| Crystal | Symmetry | Method | Result |
|---|---|---|---|
| CuZnSe2 | P3m1 | r²SCAN | polarization-dependent reflectance difference (633 nm) 10 points; mean interband contribution to Im ε between 800 and 2500 nm 11.1; average C_abs/V of a small sphere in water (λ = 700–1350 nm) 26.8 μm² per μm³; average C_abs/V of a small sphere in water (λ = 400–700 nm) 8.2 μm² per μm³ |
| Sr2MgSbO6 | Fm-3m | r²SCAN | enthalpy of formation -2.48 eV per atom |